Calculated properties

Within SCAN, NaPbIrH6 (F-43m) is found to have an electron effective mass of 0.50 m0.
calcium zirconate (Cmcm) was studied in DFT (LDA), where its electron effective mass equals 0.77 m0.